{"formula": "NiRu2Mo", "case": "(100) slab, thickness ≈ 8 Å, indexed as {11-20} in the underlying hexagonal cell, Pt substituted for the outermost Ni", "xc": "PBEsol", "work function [eV]": 4.68}
{"formula": "La3CuAl3Si2", "sg": "P31m", "case": "Sb substituting for Si, 1 in 6", "xc": "SOGGA", "substitution energy [eV]": -0.32}
{"formula": "MoCu2Se4", "sg": "I-42m", "case": "atomically thin sheet, 2 monolayers", "xc": "optPBE-vdW", "calculated smallest direct gap [eV]": 1.312}
{"formula": "Ba2Au3Ga4Ge", "sg": "C222", "xc": "r2SCAN", "lattice constant a [Å]": 6.523, "lattice constant b [Å]": 6.552, "lattice constant c [Å]": 10.65}
{"formula": "ScYN2", "sg": "I41/amd", "case": "(110) slab, 6.6 Å thin film", "xc": "PBEsol", "ionization energy [eV]": 3.09}
{"formula": "Al4Ni2ScCa", "sg": "Amm2", "case": "(010) slab, 8.0 Å thin film", "xc": "PBEsol", "calculated band gap [eV]": 0.00}
{"formula": "InZn3Ag3", "sg": "P63/m", "case": "(0001) slab, 4.6 Å thin film", "xc": "r2SCAN", "mean distance to the nearest neighbour [Å]": 2.747, "distance between the film's outermost nuclei [Å]": 2.949, "shortest distance between two atoms [Å]": 2.717}
{"formula": "InNiPdY", "sg": "F-43m", "case": "(110) slab, 7.0 Å thin film", "xc": "r2SCAN+rVV10", "work function [eV]": 3.76}
{"formula": "Sn3Hf5", "sg": "P63/mcm", "xc": "HSE06", "density of states within about 0.4 eV of the Fermi level [states/eV per atom]": 0.434}
{"formula": "Al2TeSe4", "sg": "I4/m", "case": "neutral vacant Al site, 28-atom cell, chemical potentials of the pure elements", "xc": "PBEsol+D3(BJ)", "remark": "doubtful: it includes the strain energy of another functional's geometry", "formation energy [eV]": 4.35}
{"formula": "Ga2Co4Mn2C", "sg": "I4/mmm", "xc": "PBEsol", "elastic constant C13 [GPa]": 179.8, "elastic constant C33 [GPa]": 310.4, "elastic constant C44 [GPa]": 115.6, "largest spin moment on one atom [μB]": 2.263, "Poisson's ratio (Hill average)": 0.300, "longitudinal speed of sound in a polycrystal [km/s]": 6.328}
{"formula": "AgNi3In", "sg": "C2/m", "xc": "LDA", "volume [Å³ per atom]": 13.2}
{"formula": "AgAu", "sg": "P-3m1", "xc": "OFR2", "density of states within about 0.2 eV of the Fermi level [states/eV per atom]": 0.284, "mean Fermi velocity [10⁵ m/s]": 12.81}
{"formula": "GaAl2Ir3Sr3Ba3", "sg": "Cm", "xc": "SG4", "formation energy [eV per atom]": -0.34}
{"formula": "Rb2FeF5", "sg": "P4/mmm", "xc": "r2SCAN", "remark": "not the ground state", "lattice constant a [Å]": 6.182, "lattice constant c [Å]": 3.964}
{"formula": "MoW2Ta2", "sg": "R-3m", "xc": "MACE-MPA-0 (machine-learned potential)", "elastic constant C44 [GPa]": 117.8, "Poisson's ratio (Hill average)": 0.346, "longitudinal speed of sound in a polycrystal [km/s]": 5.173, "transverse speed of sound in a polycrystal [km/s]": 2.512, "elastic Debye temperature [K]": 328.2}